Crystal	Space group	Case	Functional	Remark	Result
ZrNbVN$_3$	Imm2, orthorhombic	-	PBEsol	-	density of states within about 0.2 eV of the Fermi level 0.535 states/eV per atom; spin polarisation near the Fermi level 19.75 %; largest spin moment on one atom 0.710 μB
Pb$_2$RuTaO$_6$	P4/mmm, tetragonal	at 10 GPa	r2SCAN	-	density of states within about 0.2 eV of the Fermi level 0.206 states/eV per atom; spin polarisation near the Fermi level -90.93 %; largest spin moment on one atom 0.774 μB
GaAlNSb	Pmc2$_1$, orthorhombic	-	PBEsol	-	density of states within about 0.2 eV of the Fermi level 0.216 states/eV per atom; shear modulus (Hill average) 35.42 GPa; Young's modulus (Hill average) 93.66 GPa; Poisson's ratio (Hill average) 0.322; longitudinal speed of sound in a polycrystal 5.047 km/s; transverse speed of sound in a polycrystal 2.584 km/s
Co$_7$Pt	Fm-3m, cubic	+3% equibiaxial strain in (001), other strain components zero	rMGGAC	doubtful: the cells may be in different spin or electronic states, so their differences needn't come from the stated change	density of states within about 0.2 eV of the Fermi level 0.630 states/eV per atom; spin polarisation near the Fermi level -59.14 %; largest spin moment on one atom 2.023 μB